DFT results

Q: What does PET-MAD (a learned potential, unrelaxed) give for the S dopant occupying void site 3, surrounded by 2 Ti, 1 Ge and 2 Si atoms, in the film of amorphous-Ti0.50(Si,Ge)0.50-on-Si0.5Ge0.5 contact sample 2?
A: The ΔE_seg (bulk reference) is -0.615 eV.

Q: What does r²SCAN (VASP, relaxed) give for an amorphous Ti0.50(Si,Ge)0.50 contact to Si0.5Ge0.5 (sample 13) with one Ge atom in the film (site 1, coordinated to 5 Ti and 1 Ge) replaced by Ga?
A: The ΔE_seg (bulk reference) is -0.609 eV, the change in electron barrier height (ΔΦB,n) is -0.0954 eV and the excess volume introduced by the dopant is -1.95 Å³.

Task: estimate the r²SCAN (VASP, relaxed) result for C for Si in the film (site 2, with 4 Ti, 2 Ge and 1 Si as neighbours) at a contact of amorphous Ti0.50(Si,Ge)0.50 on Si0.5Ge0.5, sample 21.
Answer: ΔE_seg (bulk reference) -0.673 eV, change in electron barrier height (ΔΦB,n) 0.0246 eV and excess volume introduced by the dopant -10.6 Å³

Q: What does HSE06 (our DFT code, unrelaxed) give for B_Si in the film at the a-Ti0.33(Si,Ge)0.67/Si0.5Ge0.5 interface (sample 4, site 7, neighbors: 4 Ti, 2 Ge, 2 Si)?
A: The ΔE_seg (bulk reference) is -0.655 eV and the change in electron barrier height (ΔΦB,n) is 0.0197 eV.

Q: What does PET-MAD (a learned potential, unrelaxed) give for Se_Ge at the a-Ti0.50(Si,Ge)0.50/Si0.5Ge0.5 interface (wide sample 1, plane 1, site 6, neighbors: 2 Ti, 1 Ge, 2 Si)?
A: The ΔE_seg (bulk reference) is -1.37 eV.

Task: estimate the r²SCAN (our DFT code, unrelaxed) result for B for Si in plane 3 (site 1, with 4 Si as neighbours) at a contact of amorphous Ti0.50Si0.50 on Si, sample 17.
Answer: ΔE_seg (bulk reference) -0.646 eV and change in electron barrier height (ΔΦB,n) 0.500 eV

Q: What does r²SCAN (VASP, relaxed, force limit: 0.01, spin orbit: False) give for Sn substituting for Si in plane 3 (site 1, 4 Si neighbors) at the a-Ti0.50Si0.50/Si interface, wide sample 7?
A: The ΔE_seg (bulk reference) is 0.128 eV, the change in electron barrier height (ΔΦB,n) is -0.0525 eV and the excess volume introduced by the dopant is 5.62 Å³.

Q: What does r²SCAN (our DFT code, on VASP's structure) give for P for Si in plane 3 (site 3, with 4 Si as neighbours) at a contact of amorphous Co0.50Si0.50 on Si, sample 2?
A: The ΔE_seg (bulk reference) is -0.653 eV and the change in electron barrier height (ΔΦB,n) is -0.582 eV.

Task: estimate the r²SCAN (VASP, relaxed) result for the As impurity occupying Si site 4 in layer 1 of an amorphous Ti0.50Si0.50 contact to Si (3 Ti and 3 Si neighbors, wide sample 1).
Answer: ΔE_seg (bulk reference) -0.527 eV, change in electron barrier height (ΔΦB,n) -0.0352 eV and excess volume introduced by the dopant 4.12 Å³

Task: estimate the PET-MAD (a learned potential, unrelaxed) result for substitutional Sn on Si site 2 (1 Zr and 4 Si neighbors) in layer 2 of the a-Zr0.50Si0.50/Si interface (sample 2).
Answer: ΔE_seg (bulk reference) -0.415 eV

Task: estimate the HSE06 + SOC result for Al-doped a-Ti0.50(Si,Ge)0.50/Si0.5Ge0.5 contact sample 3 (dopant on Si site 2, plane 2, coordination: 2 Ge + 2 Si).
Answer: ΔE_seg (bulk reference) -0.789 eV and change in electron barrier height (ΔΦB,n) 0.197 eV

Task: estimate the PET-MAD (a learned potential, unrelaxed) result for a-Ti0.50Si0.50/Si interface model 26 with In_Si in plane 3 (site 2, 4 Si in the first shell).
Answer: ΔE_seg (bulk reference) -0.607 eV

Task: estimate the PET-MAD (a learned potential, unrelaxed) result for Sb for Ge in plane 4 (site 4, with 2 Ge and 2 Si as neighbours) at a contact of amorphous Ti0.33(Si,Ge)0.67 on Si0.5Ge0.5, sample 1.
Answer: ΔE_seg (bulk reference) -0.199 eV

Q: What does r²SCAN (VASP, relaxed, force limit: 0.01) give for substitutional S on Ge site 4 (2 Ti and 3 Ge neighbors) in layer 1 of the a-Ti0.50Ge0.50/Ge interface (sample 3)?
A: The ΔE_seg (bulk reference) is -1.96 eV, the change in electron barrier height (ΔΦB,n) is -0.288 eV and the excess volume introduced by the dopant is -3.70 Å³.

Q: What does r²SCAN (VASP, relaxed) give for B for Si in plane 2 (site 2, with 1 Zr and 4 Si as neighbours) at a contact of amorphous Zr0.50Si0.50 on Si, sample 2?
A: The ΔE_seg (bulk reference) is -0.683 eV, the change in electron barrier height (ΔΦB,n) is 0.389 eV and the excess volume introduced by the dopant is -19.9 Å³.

Task: estimate the HSE06 + SOC result for a-Ti0.50Si0.50/Si interface model 17 with Ga_Si in plane 3 (site 1, 4 Si in the first shell).
Answer: ΔE_seg (bulk reference) -0.607 eV and change in electron barrier height (ΔΦB,n) 0.456 eV